Compound  Space group  Method  Result
C6H2Br2Cl3NO  P21/c  r²SCAN+rVV10  mean Bader basin volume V_Bader of C 8.9 Å³; mean Bader basin volume V_Bader of H 4.2 Å³; mean Bader basin volume V_Bader of O 16.9 Å³; mean Bader basin volume V_Bader of N 13.4 Å³; mean Bader basin volume V_Bader of Br 37.0 Å³; mean Bader basin volume V_Bader of Cl 28.2 Å³
TiAg3Zn4  P4/mmm  r²SCAN  mean Bader basin volume V_Bader of Ti 12.3 Å³; mean Bader basin volume V_Bader of Ag 17.6 Å³; mean Bader basin volume V_Bader of Zn 14.8 Å³
MgGaRhO4  P4122  r²SCAN  mean Bader basin volume V_Bader of Mg 5.4 Å³; mean Bader basin volume V_Bader of Ga 6.9 Å³; mean Bader basin volume V_Bader of Rh 11.8 Å³; mean Bader basin volume V_Bader of O 12.8 Å³
PuZrAs2  R-3m  r²SCAN  mean Bader basin volume V_Bader of Pu 21.2 Å³; mean Bader basin volume V_Bader of Zr 14.8 Å³; mean Bader basin volume V_Bader of As 27.3 Å³
Ba2PAt  R-3m  r²SCAN+rVV10  mean Bader basin volume V_Bader of Ba 30.4 Å³; mean Bader basin volume V_Bader of P 44.8 Å³; mean Bader basin volume V_Bader of At 58.7 Å³
In3V2F9  R-3c  r²SCAN+U  mean Bader basin volume V_Bader of In 28.3 Å³; mean Bader basin volume V_Bader of V 7.9 Å³; mean Bader basin volume V_Bader of F 14.9 Å³
Zr2Ag3Au2  Cmmm  r²SCAN  mean Bader basin volume V_Bader of Zr 15.2 Å³; mean Bader basin volume V_Bader of Ag 19.5 Å³; mean Bader basin volume V_Bader of Au 20.8 Å³
alpha-MnCl2·4H2O  -  r²SCAN+U+rVV10  mean Bader basin volume V_Bader of Mn 10.5 Å³; mean Bader basin volume V_Bader of O 16.6 Å³; mean Bader basin volume V_Bader of H 2.0 Å³; mean Bader basin volume V_Bader of Cl 30.3 Å³
Cu2HgF8  P4/mcc  r²SCAN  mean Bader basin volume V_Bader of Cu 9.1 Å³; mean Bader basin volume V_Bader of Hg 16.2 Å³; mean Bader basin volume V_Bader of F 13.7 Å³
antimony pentoxide (Sb2O5)  Cmmm  r²SCAN  mean Bader basin volume V_Bader of Sb 8.9 Å³; mean Bader basin volume V_Bader of O 14.9 Å³
C10H6N8  P21/c  r²SCAN+rVV10  mean Bader basin volume V_Bader of C 8.3 Å³; mean Bader basin volume V_Bader of H 5.6 Å³; mean Bader basin volume V_Bader of N 14.7 Å³
gallium fluoride (GaF3)  Im-3  r²SCAN  mean Bader basin volume V_Bader of Ga 6.4 Å³; mean Bader basin volume V_Bader of F 13.8 Å³
La3Cd2Sb3O14  R-3m  r²SCAN  mean Bader basin volume V_Bader of La 18.0 Å³; mean Bader basin volume V_Bader of Cd 14.7 Å³; mean Bader basin volume V_Bader of Sb 9.1 Å³; mean Bader basin volume V_Bader of O 13.7 Å³
C11H8Br2N4  Cc  r²SCAN+rVV10  mean Bader basin volume V_Bader of C 9.4 Å³; mean Bader basin volume V_Bader of H 5.6 Å³; mean Bader basin volume V_Bader of N 16.3 Å³; mean Bader basin volume V_Bader of Br 34.3 Å³
VCo2Pd  R-3m  r²SCAN  mean Bader basin volume V_Bader of V 9.6 Å³; mean Bader basin volume V_Bader of Co 12.2 Å³; mean Bader basin volume V_Bader of Pd 15.3 Å³
Rb4AuBrCl2  I4/mmm  r²SCAN+rVV10  mean Bader basin volume V_Bader of Rb 29.2 Å³; mean Bader basin volume V_Bader of Au 49.7 Å³; mean Bader basin volume V_Bader of Br 46.5 Å³; mean Bader basin volume V_Bader of Cl 42.3 Å³
Hf3Zr3CrBi2  P-62m  r²SCAN  mean Bader basin volume V_Bader of Hf 19.5 Å³; mean Bader basin volume V_Bader of Zr 18.5 Å³; mean Bader basin volume V_Bader of Cr 22.4 Å³; mean Bader basin volume V_Bader of Bi 32.6 Å³
Sr6P2NS  P21/c  r²SCAN+rVV10  mean Bader basin volume V_Bader of Sr 21.9 Å³; mean Bader basin volume V_Bader of P 46.6 Å³; mean Bader basin volume V_Bader of N 22.8 Å³; mean Bader basin volume V_Bader of S 35.3 Å³
Sm3GaO6  Cmc21  r²SCAN  mean Bader basin volume V_Bader of Sm 15.4 Å³; mean Bader basin volume V_Bader of Ga 9.4 Å³; mean Bader basin volume V_Bader of O 14.5 Å³
ordered Sr0.5Ca0.5Zn  R3m  r²SCAN  mean Bader basin volume V_Bader of Sr 30.1 Å³; mean Bader basin volume V_Bader of Ca 30.5 Å³; mean Bader basin volume V_Bader of Zn 33.1 Å³
C15H14F2N2O  P21212  r²SCAN+rVV10  mean Bader basin volume V_Bader of C 9.8 Å³; mean Bader basin volume V_Bader of H 5.9 Å³; mean Bader basin volume V_Bader of O 17.2 Å³; mean Bader basin volume V_Bader of N 13.4 Å³; mean Bader basin volume V_Bader of F 16.6 Å³
V4Mn3Fe  Pmmm  r²SCAN  mean Bader basin volume V_Bader of V 11.6 Å³; mean Bader basin volume V_Bader of Mn 14.9 Å³; mean Bader basin volume V_Bader of Fe 15.3 Å³
SrLa4Ag5  P4/mmm  r²SCAN  mean Bader basin volume V_Bader of Sr 21.7 Å³; mean Bader basin volume V_Bader of La 24.9 Å³; mean Bader basin volume V_Bader of Ag 32.1 Å³
SnBi  P4/nmm  r²SCAN+rVV10  mean Bader basin volume V_Bader of Sn 28.4 Å³; mean Bader basin volume V_Bader of Bi 33.6 Å³